DFT results

| Compound | Space group | Case | Functional | Result |
|---|---|---|---|---|
| CaZnGe | F-43m | - | GGA-PBEsol | resistivity times mean free path, ρλ (mean over directions) 72.64 10⁻¹⁶ Ω m²; Poisson's ratio (Hill average) 0.281; longitudinal speed of sound in a polycrystal 4.442 km/s; transverse speed of sound in a polycrystal 2.453 km/s; elastic Debye temperature 294.4 K |
| BN | F-43m | strained +2.25% in shear between [110] and [001] | HSE06 hybrid DFT | mean distance to the nearest neighbour 1.542 Å; shortest distance from N to its first shell of neighbours 1.542 Å; longest distance from N to its first shell of neighbours 1.573 Å |